monoclinic ordered In0.5Ga0.5AlO3 [Cm, #8] by DFT-PBEsol -> mean distance from Ga to its 4 nearest neighbours 1.845 Å, mean distance from In to its 4 nearest neighbours 2.120 Å